First-principles data

Compound & Symmetry & System & Method & Remark & Result \\
\hline
AgCuCdSiS4 & I-4 & self-trapped hole & r2SCAN & no self-trapped carrier was found & trapping energy 0.00 eV \\
(001)-oriented RuSiTi surface & #62 & terminated by Ti over Si & r2SCAN & - & mean in-plane tensile surface stress 1.2 N/m \\
(100)-oriented BiCuO3 surface & #62 & terminated by Bi over 2 O, from the bulk band edges & HSE06 & - & E_vac − E_CBM 2.97 eV \\
MgGaVO4 & Imma & (101) surface, ending in half a plane of O over Ga, from the bulk band edges & HSE06 & - & E_vac − E_VBM 6.86 eV \\